[r2SCAN meta-GGA] Zr3Pd (Pm-3n): wavelength of the reflectance dip = 630 nm, reflectivity at the bottom of the spectral dip = 66 %
[r2SCAN meta-GGA] Sc6Cu5Zn (Cmmm): wavelength of the reflectance dip = 480 nm, reflectivity at the bottom of the spectral dip = 31 %